First-principles data

[r2SCAN meta-GGA] La3Pt2Ge4 (C2/m): a-axis lattice constant = 11.47 angstrom, cell parameter along the b axis = 4.344 angstrom, c-axis lattice parameter = 8.571 angstrom, theoretical density = 8.687 g/cm^3, avg. NN distance r_NN = 2.719 angstrom, conventional unit-cell parameter β = 100.7 degrees
[r2SCAN meta-GGA] ordered Sc0.5In0.25Ga0.25N (Pmmm): a-axis lattice constant = 3.142 angstrom, cell parameter along the b axis = 4.528 angstrom, c-axis lattice parameter = 6.327 angstrom
[r2SCAN meta-GGA] Pb3Sn2HgTe6 (Pm), P substituting for Te (next to 5 Pb and 1 Sn), 1 in 12 (remark: doubtful: the cells may differ in a second way, such as a distortion that only some of them made, so their differences needn't come from the stated change): a-axis lattice constant = 7.943 angstrom, c-axis lattice parameter = 11.01 angstrom
[r2SCAN meta-GGA] GaAl4NAs4 (Cm), substitutional beryllium impurity at the aluminum site (Be_Al) (site 1 of 4), with 3.57% beryllium: a-axis lattice constant = 12.70 angstrom, cell parameter along the b axis = 3.788 angstrom, c-axis lattice parameter = 9.394 angstrom, average bond length at the dopant site (4 nearest neighbors) = 2.260 angstrom, lattice volume change on a per-atom basis = -0.861 %
[DFT (PBEsol)] Fe3O4 (Cmcm): a-axis lattice constant = 2.734 angstrom, cell parameter along the b axis = 9.778 angstrom, c-axis lattice parameter = 9.774 angstrom
[r2SCAN meta-GGA] CoPt3 (Pmmm), substitutional zinc impurity at the platinum site (Zn_Pt) (next to 4 Co and 8 Pt), with 8.33% zinc: a-axis lattice constant = 2.721 angstrom, cell parameter along the b axis = 3.860 angstrom, c-axis lattice parameter = 5.471 angstrom, average bond length at the dopant site (12 nearest neighbors) = 2.724 angstrom, lattice volume change on a per-atom basis = -0.580 %
[r2SCAN meta-GGA] HfWNbC3 (P3m1), substitutional nitrogen impurity at the carbon site (N_C) (next to 3 Hf and 3 W), with 8.33% nitrogen: a-axis lattice constant = 3.169 angstrom, c-axis lattice parameter = 7.778 angstrom, average bond length at the dopant site (6 nearest neighbors) = 2.322 angstrom, lattice volume change on a per-atom basis = 0.013 %
[r2SCAN meta-GGA] Y2ZnSb4 (P-4m2): a-axis lattice constant = 4.281 angstrom, c-axis lattice parameter = 10.09 angstrom
[r2SCAN meta-GGA] HfTaN (P4/nmm), Bi substituting for Ta, 1 in 8: a-axis lattice constant = 3.263 angstrom, c-axis lattice parameter = 8.024 angstrom, mean dopant–nearest-neighbour distance = 2.447 angstrom, lattice volume change on a per-atom basis = 1.104 %
[r2SCAN meta-GGA] GeP, Si substituting for P in a sheet, 1 in 18: a-axis lattice constant = 3.651 angstrom, distance between the outermost atomic planes = 4.552 angstrom, average bond length at the dopant site (3 nearest neighbors) = 2.342 angstrom, change in the in-plane area per atom = 1.047 %
[HSE06 hybrid DFT] delafossite AgAlO2 (R-3m), substitutional molybdenum impurity at the aluminum site (Mo_Al), 1 in every 7 substituted: a-axis lattice constant = 2.938 angstrom, c-axis lattice parameter = 18.36 angstrom, average bond length at the dopant site (6 nearest neighbors) = 2.090 angstrom, lattice volume change on a per-atom basis = 3.615 %
[r2SCAN meta-GGA] Cd5Zn2Te7 (R3m): a-axis lattice constant = 4.541 angstrom, c-axis lattice parameter = 78.34 angstrom
[r2SCAN meta-GGA] NaAgIn2Te4 (I-42m): a-axis lattice constant = 6.429 angstrom, c-axis lattice parameter = 13.93 angstrom
[r2SCAN meta-GGA] MgLa2Cu4Si3 (P-4m2), substitutional calcium impurity at the magnesium site (Ca_Mg), 1 in every 4 substituted: a-axis lattice constant = 4.207 angstrom, c-axis lattice parameter = 10.20 angstrom, average bond length at the dopant site (4 nearest neighbors) = 2.673 angstrom, lattice volume change on a per-atom basis = 1.446 %
[r2SCAN meta-GGA] ZrNbCo4 (F-43m), substitutional tantalum impurity at the zirconium site (Ta_Zr), 1 in every 4 substituted: a-axis lattice constant = 6.839 angstrom, average bond length at the dopant site (16 nearest neighbors) = 2.835 angstrom, lattice volume change on a per-atom basis = -0.860 %
[r2SCAN meta-GGA] tetragonal BaWO4, substitutional bismuth impurity at the tungsten site (Bi_W), 1 in every 4 substituted: a-axis lattice constant = 5.712 angstrom, c-axis lattice parameter = 12.54 angstrom, average bond length at the dopant site (4 nearest neighbors) = 2.002 angstrom, lattice volume change on a per-atom basis = 1.260 %
[r2SCAN meta-GGA] Ti2CAs (P6_3/mmc), substitutional aluminum impurity at the arsenic site (Al_As), with 5.56% aluminum: a-axis lattice constant = 3.185 angstrom, c-axis lattice parameter = 12.08 angstrom, average bond length at the dopant site (6 nearest neighbors) = 2.707 angstrom, lattice volume change on a per-atom basis = 0.072 %
[r2SCAN meta-GGA] LaRuSi2 (P2_1/m), substitutional yttrium impurity at the lanthanum site (Y_La), 1 in every 8 substituted: a-axis lattice constant = 4.530 angstrom, cell parameter along the b axis = 4.101 angstrom, c-axis lattice parameter = 8.355 angstrom, average bond length at the dopant site (17 nearest neighbors) = 3.340 angstrom, lattice volume change on a per-atom basis = -0.964 %
[r2SCAN meta-GGA] ordered Cd0.5Hg0.5Se0.5Te0.5 (P1), substitutional zinc impurity at the mercury site (Zn_Hg) (site 2 of 3), 1 in every 9 substituted: a-axis lattice constant = 4.495 angstrom, cell parameter along the b axis = 8.981 angstrom, c-axis lattice parameter = 9.974 angstrom, average bond length at the dopant site (4 nearest neighbors) = 2.541 angstrom, lattice volume change on a per-atom basis = -1.342 %
[r2SCAN meta-GGA] Mg2Sc3Ag (P4/mmm): a-axis lattice constant = 3.524 angstrom, c-axis lattice parameter = 10.66 angstrom
[r2SCAN meta-GGA] Cs2IrCl4Br2 (I4/mmm): a-axis lattice constant = 7.569 angstrom, c-axis lattice parameter = 9.906 angstrom, theoretical density = 4.445 g/cm^3, avg. NN distance r_NN = 2.666 angstrom, minimum distance between any two atoms = 2.347 angstrom
[r2SCAN meta-GGA] CdSnAs2 (P-4m2), substitutional selenium impurity at the arsenic site (Se_As), 1 in every 16 substituted: a-axis lattice constant = 4.307 angstrom, c-axis lattice parameter = 6.169 angstrom, average bond length at the dopant site (4 nearest neighbors) = 2.745 angstrom, lattice volume change on a per-atom basis = 0.837 %
[r2SCAN meta-GGA] Tl3PO4 (P63), Pb substituting for Tl, 16.7% Pb: a-axis lattice constant = 8.542 angstrom, c-axis lattice parameter = 4.966 angstrom, average bond length at the dopant site (3 nearest neighbors) = 2.323 angstrom, lattice volume change on a per-atom basis = -1.869 %
[r2SCAN meta-GGA] Ba2Sr2P2O (I4/mmm): a-axis lattice constant = 4.876 angstrom, c-axis lattice parameter = 16.79 angstrom, theoretical density = 4.391 g/cm^3, avg. NN distance r_NN = 2.812 angstrom, minimum distance between any two atoms = 2.438 angstrom
[r2SCAN meta-GGA] ordered Ba0.5Sr0.5AgP (P-3m1), substitutional germanium impurity at the phosphorus site (Ge_P), 1 in every 8 substituted: a-axis lattice constant = 4.450 angstrom, c-axis lattice parameter = 8.757 angstrom, average bond length at the dopant site (3 nearest neighbors) = 2.598 angstrom, lattice volume change on a per-atom basis = 1.320 %
[r2SCAN meta-GGA] ThCoSb (F-43m), substitutional nickel impurity at the cobalt site (Ni_Co), 1 in every 8 substituted: a-axis lattice constant = 6.505 angstrom, average bond length at the dopant site (8 nearest neighbors) = 2.839 angstrom, lattice volume change on a per-atom basis = 0.212 %
[r2SCAN meta-GGA] Zr3RuZn2 (P-3m1): a-axis lattice constant = 4.648 angstrom, c-axis lattice parameter = 5.780 angstrom, theoretical density = 7.762 g/cm^3, avg. NN distance r_NN = 2.844 angstrom, minimum distance between any two atoms = 2.837 angstrom
[r2SCAN meta-GGA] Bi2S3 (P-1), substitutional magnesium impurity at the bismuth site (Mg_Bi) (site 2 of 3), 1 in every 12 substituted: a-axis lattice constant = 4.002 angstrom, cell parameter along the b axis = 8.971 angstrom, c-axis lattice parameter = 11.16 angstrom, average bond length at the dopant site (6 nearest neighbors) = 2.694 angstrom, lattice volume change on a per-atom basis = -2.473 %
[r2SCAN meta-GGA] K2SCl6 (C2/m): a-axis lattice constant = 11.91 angstrom, cell parameter along the b axis = 6.876 angstrom, c-axis lattice parameter = 6.876 angstrom
[HSE06 hybrid DFT] K2PbSn2Se4 (C2/m): a-axis lattice constant = 17.81 angstrom, cell parameter along the b axis = 4.202 angstrom, c-axis lattice parameter = 8.635 angstrom, theoretical density = 4.892 g/cm^3, avg. NN distance r_NN = 2.856 angstrom, conventional unit-cell parameter β = 118.2 degrees
[r2SCAN meta-GGA] MgLaY (I4mm), substitutional cadmium impurity at the magnesium site (Cd_Mg), 1 in every 9 substituted: a-axis lattice constant = 3.836 angstrom, c-axis lattice parameter = 12.90 angstrom, average bond length at the dopant site (12 nearest neighbors) = 3.506 angstrom, lattice volume change on a per-atom basis = -0.342 %
[r2SCAN meta-GGA] Pt3In (P6_3/mmc): a-axis lattice constant = 5.703 angstrom, c-axis lattice parameter = 4.618 angstrom, theoretical density = 17.88 g/cm^3, avg. NN distance r_NN = 2.815 angstrom, minimum distance between any two atoms = 2.803 angstrom; vs expt.: Pt3In (yixunite, Pm-3m): density 18.33 g/cm³